(111)-oriented Si slab with one Si-H bond per top atom, to which 1.7 HF per nm² is then added, recoil ejection of F from the surface, kick along the outward normal to the F atom, which has 1 F-Si bond to the surface and lies 0.10 Å below the highest atom, 1.15 nm² cell at 0 K by r²SCAN (remark: this method missed its lab check on differences between elements' cohesive energies) → frozen-geometry removal energy E<sub>rem</sub> of neutral F 6.57 eV
fluorinated monoclinic HfO2(-111), with 18.3 F per nm², then modified (O replaced by 2 F: 2.3 per nm²), recoil ejection of HfF from the surface, kick along the outward normal to the group HfF as a whole, which has 4 Hf-F and 1 Hf-O bonds to the surface and whose Hf lies 2.01 Å below the highest atom, 1.31 nm² cell at 0 K by PBEsol on r2SCAN geometries (remark: not checked against measurements) → frozen-fragment dissociation energy for loss of neutral HfF 20.26 eV
chlorinated α-Al2O3(0001), with 5.1 terminal Cl and 5.1 bridging OH per nm², recoil ejection of AlCl from the surface, kick along the outward normal to the group fragment of 1 Al and 1 Cl as a whole, which has 3 Al-O bonds to the surface and whose Al lies 2.09 Å below the highest atom, 1.37 nm² cell at 0 K by RPBE on r2SCAN geometries (remark: not checked against measurements) → frozen-atom removal energy (to take neutral fragment of 1 Al and 1 Cl far away with every atom frozen) 9.44 eV
initially bare Al(111), then modified (added O: 3.6 per nm²), recoil ejection of AlO from the surface, kick along the outward normal to the group AlO as a whole with ligands that it shared with its neighbours, which has 6 Al-Al, 1 Al-O and 2 O-Al bonds to the surface and whose Al lies 0.61 Å below the highest atom, 0.83 nm² cell at 0 K by r2SCAN+rVV10 on r2SCAN geometries (remark: the same calculation in r2SCAN missed its lab check on differences between elements' cohesive energies) → frozen-fragment dissociation energy for loss of neutral AlO 8.12 eV